Computed values

Si_Hf-O_i in hafnium zirconate [Pc] (polar orthorhombic phase, Hf and Zr in alternate (001) planes, charge +1, spin 1/2, about C1 symmetry, nucleus: O with 1 Si at 1.80 Å, 2 Zr at 2.12 to 2.79 Å and 1 Hf at 2.31 Å, 2.49 Å from the atom with the most spin) was studied in DFT-HSE06 (remark: this charge is never the stable one), where its isotropic hyperfine interaction with the oxygen-17 nucleus equals -4.60 MHz, its electron–nuclear dipolar coupling constant T for ¹⁷O (A∥ = A_iso + 2T) equals -3.23 MHz, its ¹⁷O CQ equals -3.28 MHz, its asymmetry parameter of the electric-field-gradient (EFG) tensor equals 0.08, its Voronoi spin population of the atom equals 0.017 electrons and its integrated s spin density inside the atomic PAW sphere equals 0.001 electrons. C_O-Si_Ga in beta-gallium sesquioxide [C2/m] (charge 0, spin 1/2, on the Ga site with 4 O at a mean 1.84 Å and the O site with 3 Ga at a mean 1.87 Å, about C1 symmetry, nucleus: O with 3 Ga at 1.85 to 1.94 Å, 2.97 Å from the atom with the most spin) was studied in PBEsol on HSE06 geometries, where its isotropic hyperfine interaction with the oxygen-17 nucleus equals -8.38 MHz, its electron–nuclear dipolar coupling constant T for ¹⁷O (A∥ = A_iso + 2T) equals -5.05 MHz, its ¹⁷O CQ equals 6.52 MHz and its Voronoi spin population of the atom equals 0.035 electrons. Within DD-PBE0 on HSE06 geometries, Al_Zr-Si_Zr in monoclinic zirconium(IV) oxide [P2_1/c] (charge 0, spin 1/2, about C1 symmetry, nucleus: O with 1 Si at 1.66 Å and 2 Zr at 2.21 to 2.78 Å, 2.12 Å from the atom with the most spin) (remark: a lower, rearranged state exists) is found to have an isotropic hyperfine interaction with the oxygen-17 nucleus of -69.2 MHz, an electron–nuclear dipolar coupling constant T for ¹⁷O (A∥ = A_iso + 2T) of -62.7 MHz, a ¹⁷O CQ of 5.70 MHz and a Voronoi spin population of the atom of 0.377 electrons. Ca_Y-Ge_Y in cubic yttrium sesquioxide [Ia-3] (charge +2, spin 1, on the Y site with 6 O at a mean 2.28 Å and the Y site with 6 O at a mean 2.28 Å, about C1 symmetry, nucleus: O with 4 Y at 2.21 to 2.37 Å, 6.49 Å from the atom with the most spin) was studied in PBEsol on HSE06 geometries, where its isotropic hyperfine interaction with the oxygen-17 nucleus equals -5.96 MHz, its electron–nuclear dipolar coupling constant T for ¹⁷O (A∥ = A_iso + 2T) equals -11.3 MHz, its ¹⁷O CQ equals -2.27 MHz and its Voronoi spin population of the atom equals 0.148 electrons. Within r²SCAN on HSE06 geometries, Ba_Hf-Cu_i in baddeleyite-type hafnium(IV) oxide (charge +1, spin 1, about C1 symmetry, nucleus: O with 1 Cu at 1.90 Å, 2 Hf at 2.02 to 2.14 Å and 1 Ba at 2.44 Å, 1.9 Å from the atom with the most spin) (remark: in a test radical the isotropic part was over 25% off the all-electron value) is found to have an isotropic hyperfine interaction with the oxygen-17 nucleus of -21.3 MHz and an electron–nuclear dipolar coupling constant T for ¹⁷O (A∥ = A_iso + 2T) of -8.61 MHz. Within PBEsol on HSE06 geometries, Cl_O-F_O in sapphire (aluminum(III) oxide) (charge +1, spin 1/2, about C1 symmetry, nucleus: O with 4 Al at 1.83 to 2.04 Å, 2.04 Å from the atom with the most spin) (remark: this charge is never the stable one) is found to have an isotropic hyperfine interaction with the oxygen-17 nucleus of -126 MHz, an electron–nuclear dipolar coupling constant T for ¹⁷O (A∥ = A_iso + 2T) of -9.38 MHz, a ¹⁷O CQ of 3.00 MHz and a Voronoi spin population of the atom of 0.080 electrons. Within PBEsol on HSE06 geometries, Ge_Si-S_O in alpha-quartz silicon(IV) oxide [P3_221] (charge +1, spin 1/2, about C1 symmetry, nucleus: O with 2 Si at 1.62 Å, 3.31 Å from the atom with the most spin) is found to have an isotropic hyperfine interaction with the oxygen-17 nucleus of -4.54 MHz, an electron–nuclear dipolar coupling constant T for ¹⁷O (A∥ = A_iso + 2T) of -2.74 MHz, a ¹⁷O CQ of -4.98 MHz and a Voronoi spin population of the atom of 0.019 electrons. Within DFT-HSE06, Vac_Ge-H_i in quartz-type germanium(IV) oxide (charge 0, spin 1/2, about C1 symmetry, nucleus: O with 1 Ge at 1.78 Å, with the most spin) is found to have an isotropic hyperfine interaction with the oxygen-17 nucleus of -38.5 MHz, an electron–nuclear dipolar coupling constant T for ¹⁷O (A∥ = A_iso + 2T) of -138 MHz, a ¹⁷O CQ of -14.8 MHz, an asymmetry parameter of the electric-field-gradient (EFG) tensor of 0.83, a Voronoi spin population of the atom of 0.960 electrons and an integrated s spin density inside the atomic PAW sphere of 0.012 electrons. Al_In-Ga_In in bixbyite diindium trioxide [Ia-3] (charge +1, spin 1/2, on the In site with 6 O at a mean 2.18 Å and the In site with 6 O at a mean 2.19 Å, about C1 symmetry, nucleus: O with 1 Al at 2.05 Å, 1 Ga at 2.06 Å and 2 In at 2.30 to 2.36 Å, 2.53 Å from the atom with the most spin) was studied in DFT-HSE06, where its isotropic hyperfine interaction with the oxygen-17 nucleus equals -16.8 MHz, its electron–nuclear dipolar coupling constant T for ¹⁷O (A∥ = A_iso + 2T) equals -19.1 MHz, its ¹⁷O CQ equals 4.01 MHz, its asymmetry parameter of the electric-field-gradient (EFG) tensor equals 0.69, its Voronoi spin population of the atom equals 0.113 electrons and its integrated s spin density inside the atomic PAW sphere equals 0.003 electrons. Within DD-PBE0 on HSE06 geometries, Sc_Si in disilicon dinitride oxide [Cmc2_1] (charge 0, spin 1/2, about C1 symmetry, nucleus: O with 2 Si at 1.61 to 1.64 Å, 2.64 Å from the atom with the most spin) is found to have an isotropic hyperfine interaction with the oxygen-17 nucleus of -14.3 MHz, an electron–nuclear dipolar coupling constant T for ¹⁷O (A∥ = A_iso + 2T) of -4.38 MHz, a ¹⁷O CQ of -5.29 MHz and a Voronoi spin population of the atom of 0.023 electrons. Ir on Ti's site in rutile TiO2 [P42/mnm] (charge 0, spin 1/2, about C2h symmetry, nucleus: O with 3 Ti at 1.94 to 1.99 Å, 4.08 Å from the atom with the most spin, mean of 4 alike) was studied in PBEsol on HSE06 geometries, where its isotropic hyperfine interaction with the oxygen-17 nucleus equals -0.48 MHz, its electron–nuclear dipolar coupling constant T for ¹⁷O (A∥ = A_iso + 2T) equals -0.81 MHz, its ¹⁷O CQ equals 1.00 MHz and its Voronoi spin population of the atom equals 0.005 electrons. Within r²SCAN on HSE06 geometries, Vac_O-H_i in zircon (ZrSiO4) (charge 0, spin 1/2, about Cs symmetry, nucleus: O with 1 Si at 1.63 Å and 2 Zr at 2.09 to 2.27 Å, 5.83 Å from the atom with the most spin) (remark: this charge is never the stable one; in a test radical the isotropic part was over 25% off the all-electron value) is found to have an isotropic hyperfine interaction with the oxygen-17 nucleus of -12.8 MHz and an electron–nuclear dipolar coupling constant T for ¹⁷O (A∥ = A_iso + 2T) of -0.80 MHz. Co_Hf in zircon-type hafnium(IV) silicate (charge -3, spin 1, about C2v symmetry, nucleus: O with 1 Si at 1.60 Å, 1 Hf at 2.10 Å and 1 Co at 2.15 Å, 2.15 Å from the atom with the most spin, mean of 2 alike) was studied in DD-PBE0 on HSE06 geometries, where its isotropic hyperfine interaction with the oxygen-17 nucleus equals -15.6 MHz, its electron–nuclear dipolar coupling constant T for ¹⁷O (A∥ = A_iso + 2T) equals -1.46 MHz, its ¹⁷O CQ equals -2.52 MHz and its Voronoi spin population of the atom equals 0.008 electrons. Mg on Ti's site next to interstitial H in tetragonal SrTiO3 [I4/mcm] (charge 0, spin 1/2, about C1 symmetry, nucleus: O with 1 H at 1.82 Å, 1 Ti at 1.86 Å, 1 Mg at 2.07 Å and 3 Sr at 2.71 to 2.92 Å, 2.76 Å from the atom with the most spin) was studied in r²SCAN on HSE06 geometries (remark: this charge is never the stable one; some of the distortion may be the host's own; in a test radical the isotropic part was over 25% off the all-electron value), where its isotropic hyperfine interaction with the oxygen-17 nucleus equals -13.0 MHz and its electron–nuclear dipolar coupling constant T for ¹⁷O (A∥ = A_iso + 2T) equals -10.8 MHz. Within DFT-HSE06, S_O in magnesium monoxide (charge +1, spin 1/2, about D2h symmetry, nucleus: O with 6 Mg at 2.08 to 2.11 Å, 5.93 Å from the atom with the most spin, mean of 2 alike) is found to have an isotropic hyperfine interaction with the oxygen-17 nucleus of -0.75 MHz, an electron–nuclear dipolar coupling constant T for ¹⁷O (A∥ = A_iso + 2T) of -1.73 MHz, a ¹⁷O CQ of -0.30 MHz, an asymmetry parameter of the electric-field-gradient (EFG) tensor of 0.39, a Voronoi spin population of the atom of 0.010 electrons and an atomic p spin population ρp (PAW sphere) of 0.009 electrons. Within DFT-HSE06, Ag on Zn's site next to Na on Zn's site in wurtzite ZnO [P63mc] (charge 0, spin 1, about Cs symmetry, nucleus: O with 3 Zn at 1.99 to 2.02 Å and 1 Ag at 2.10 Å, 2.1 Å from the atom with the most spin, mean of 2 alike) is found to have an isotropic hyperfine interaction with the oxygen-17 nucleus of -24.6 MHz, an electron–nuclear dipolar coupling constant T for ¹⁷O (A∥ = A_iso + 2T) of -27.8 MHz, a ¹⁷O CQ of -6.17 MHz, an asymmetry parameter of the electric-field-gradient (EFG) tensor of 0.05, a Voronoi spin population of the atom of 0.355 electrons and an integrated s spin density inside the atomic PAW sphere of 0.009 electrons.